When KNO (Imm2, No. 44) is calculated with HSE06, the theoretical energy gap is 1.37 eV.
We ran HSE06 on TeClF3 (P41) and found that its theoretical energy gap is 5.19 eV.
We ran r2SCAN on NaCrTe2 (P-3m1, No. 164) and found that its theoretical energy gap is 0.58 eV.
When Li3HTeO5 (P-1) is calculated with DD-RSH-CAM with spin-orbit coupling, the theoretical energy gap is 6.90 eV.